## clean CoSi2(111) surface with Si–Co–Si trilayer termination, C atom (in CH3Al; bonded to 3 H and Al) of reacted AlMe3 (split into CH3Al (on Co and Si) and 2 × CH3 (on Si)), adsorbed at an areal density of 0.91/nm²
RPBE ΔSCF on r²SCAN+rVV10 geometries results
remark: its lab check passed, but had no case like this; other products may be lower
BE(C 1s) relative to the Fermi edge with single-line experimental calibration: 283.19 eV

## dried amorphous SiO2 substrate with exposed, strained silicon sites and 1.4 × 10¹⁴ free OH groups per cm², C atom (in CH3AlCl; bonded to 3 H and Al) of reacted AlMe2Cl (split into CH3AlCl (on O) and CH3 (on Si)), adsorbed at an areal density of 0.69/nm²
HSE06 ΔSCF on r²SCAN+rVV10 geometries results
remark: its lab check passed, but had no case like this; one small patch, and a learned potential made the glass; the surface is metastable, as it has a lower form; other products may be lower
C 1s XPS binding energy referred to the vacuum level of the surface before adsorption and calibrated to a single measured peak: 290.09 eV

## Ru(0001), with a quarter layer of O in hcp hollows (2×2), C atom (bonded to 2 O and C) of intact adsorbed tBuCOOH, coverage 0.99 per nm²
RPBE ΔSCF on r²SCAN+rVV10 geometries results
remark: its lab check passed, but had no case like this
BE(C 1s) relative to the Fermi edge with single-line experimental calibration: 287.24 eV

## bare monoclinic HfO2(-111), C atom (bonded to 3 H and C; one of 4 alike) of intact adsorbed Hf(NEtMe)4, coverage 0.76 per nm²
PBEsol ΔSCF on r²SCAN+rVV10 geometries results
remark: its lab check passed, but had no case like this
C 1s XPS binding energy referred to the vacuum level of the surface before adsorption and calibrated to a single measured peak: 289.93 eV

## adsorbate-free Ir (111) facet, C atom (bonded to H and 2 C, and to 2 Ir of the surface) of intact adsorbed (1,3-cyclohexadiene)(methylcyclopentadienyl)iridium, adsorbed at an areal density of 0.98/nm²
PBEsol ΔSCF on r²SCAN+rVV10 geometries results
remark: its lab check passed, but had no case like this; partly dissociated, with a bond stretched by over 18%
BE(C 1s) relative to the Fermi edge with single-line experimental calibration: 284.89 eV

## adsorbate-free Mo (110) facet, C atom (bonded to 3 H and C) of intact adsorbed SiMe3(OEt), adsorbed at an areal density of 0.89/nm²
r²SCAN ΔSCF on r²SCAN+rVV10 geometries results
remark: its lab check passed, but had no case like this
BE(C 1s) relative to the Fermi edge with single-line experimental calibration: 285.23 eV

## bare W(110), C atom (bonded to 3 H and C; one of 3 alike) of intact adsorbed (2,4-dimethylpentadienyl)(ethylcyclopentadienyl)ruthenium, coverage 0.88 per nm²
r²SCAN ΔSCF on r²SCAN+rVV10 geometries results
remark: its lab check passed, but had no case like this; partly dissociated, with a bond stretched by over 18%
BE(C 1s) relative to the Fermi edge with single-line experimental calibration: 285.05 eV

## pristine surface of amorphous InGaZnO4, C atom (in C2H5; bonded to 3 H and C) of reacted GaEt3 (split into C4H10Ga (on O) and C2H5 (on Ga)), adsorbed at an areal density of 0.86/nm²
PBEsol ΔSCF on r²SCAN+rVV10 geometries results
remark: its lab check passed, but had no case like this; one small patch, and a learned potential made the glass; other products may be lower
C 1s XPS binding energy referred to the vacuum level of the surface before adsorption and calibrated to a single measured peak: 290.07 eV

## hydroxylated m-ZrO2(-111) at a bridging OH coverage of 4.5 nm⁻², C atom (in C9H24HfN3; bonded to 3 H and N; one of 3 alike) of the adsorbed product of the step O-H* + Hf(NEtMe)4 → O-Hf(NEtMe)3* + HNEtMe, adsorbed at an areal density of 0.75/nm²
PBEsol ΔSCF on r²SCAN+rVV10 geometries results
remark: its lab check passed, but had no case like this; the product may have lower forms
C 1s XPS binding energy referred to the vacuum level of the surface before adsorption and calibrated to a single measured peak: 290.26 eV

## clean (001)-oriented C54 TiSi2 surface, C atom (bonded to H and 2 O, and to Si of the surface) of intact adsorbed HCOOH, adsorbed at an areal density of 0.64/nm²
RPBE ΔSCF on r²SCAN+rVV10 geometries results
remark: its lab check passed, but had no case like this; the thin slab distorts; the surface is metastable, as it has a lower form
BE(C 1s) relative to the Fermi edge with single-line experimental calibration: 287.06 eV

## adsorbate-free Cu (111) facet, C atom (bonded to H and 2 N; C-N 1.33 to 1.35 Å) of intact adsorbed 1,2,4-triazole, adsorbed at an areal density of 1.14/nm²
r²SCAN ΔSCF on r²SCAN+rVV10 geometries results
remark: its lab check passed, but had no case like this
BE(C 1s) relative to the Fermi edge with single-line experimental calibration: 286.11 eV

## clean α-Al2O3(0001) slab, C atom (in C9H24HfN3; bonded to 2 H, N and C; C-N 1.46 Å, C-C 1.52 Å) of the adsorbed product of the step Hf(NEtMe)4 → Hf(NEtMe)3* + NEtMe*, adsorbed at an areal density of 0.73/nm²
r²SCAN ΔSCF on r²SCAN+rVV10 geometries results
remark: its lab check passed, but had no case like this; the product may have lower forms
C 1s XPS binding energy referred to the vacuum level of the surface before adsorption and calibrated to a single measured peak: 289.98 eV

## Si(100)-(2×1), with one Cl on each dimer atom, C atom (in CH2O2; bonded to H and 2 O, and to Si of the surface) of reacted HCOOH (inserted into a surface Si-Si bond), coverage 0.85 per nm²
PBEsol ΔSCF on r²SCAN+rVV10 geometries results
remark: other products may be lower
C 1s XPS binding energy referred to the vacuum level of the surface before adsorption and calibrated to a single measured peak: 292.41 eV

## bare TiN(100), C atom (bonded to H, C and N; 4.3 Å above the adsorbate-free surface's top heavy atom) of intact adsorbed imidazole, coverage 0.86 per nm²
RPBE ΔSCF on r²SCAN+rVV10 geometries results
remark: its lab check passed, but had no case like this; the hole is probably overscreened in this small cell; a charge-transfer final state, so the main line may lie higher
BE(C 1s) relative to the Fermi edge with single-line experimental calibration: 286.42 eV

## Si0.5Ge0.5(100)-(2×1), with one H on each dimer atom, C atom (in C4F6; bonded to 2 C and F; one of 2 alike) of reacted hexafluorobutadiene (inserted into a surface Ge-Si bond), coverage 0.82 per nm²
PBEsol ΔSCF on r²SCAN+rVV10 geometries results
remark: its lab check passed, but had no case like this; one random arrangement of the alloy; other products may be lower; less sure, as electrons probably drifted into a level that the hole pulls down
C 1s XPS binding energy referred to the vacuum level of the surface before adsorption and calibrated to a single measured peak: 291.82 eV

## bare NiAl(110), C atom (bonded to O and Co, and to Ni of the surface; one of 2 alike) of intact adsorbed CoCp(CO)2, coverage 1.08 per nm²
RPBE ΔSCF on r²SCAN+rVV10 geometries results
remark: its lab check passed, but had no case like this
BE(C 1s) relative to the Fermi edge with single-line experimental calibration: 285.63 eV

## gaseous pentakis(dimethylamido)niobium (Nb(NMe2)5), C atom (bonded to 3 H and N; one of 10 alike), isolated molecule
PBEsol ΔSCF on r²SCAN+rVV10 geometries results
remark: its lab check passed, but lacked some of these elements
C 1s ionization potential (IP, relative to vacuum, aligned to one experimental line): 290.54 eV
C 1s chemical shift referenced to the carbon atom bonded to 4 H in the free CH4 molecule: -0.30 eV